First-principles data

Task: estimate the HSE06 ΔSCF on r2SCAN+rVV10 geometries result for a C atom (in C13H17HfO; bonded to 3 H and C; one of 2 alike) of reacted Hf(MeCp)2Me(OMe) (split into C13H17ClHfO (with Cl from the slab, with no bond to the surface) and CH3 (on Si)) on 2×1-reconstructed Si(100) slab with both atoms of every dimer singly Cl-terminated (adsorbate coverage of 0.42 per nm²) (remark: its lab check passed, but had no case like this; other products may be lower).
Answer: EB(C 1s) (adsorbate-free surface E_vac = 0, calibrated to one experimental line) 289.91 eV

Task: estimate the r2SCAN on HSE06 geometries result for Ge on Al's site next to Zn on Al's site in α-Al2O3 in R-3c (charge -1, spin 1/2, about C3 symmetry, nucleus: O with 4 Al at 1.83 to 2.00 Å, 4.24 Å from the atom with the most spin, mean of 3 alike) (remark: this charge is never the stable one).
Answer: ¹⁷O NQCC 2.07 MHz and Voronoi spin population of the atom 0.005 electrons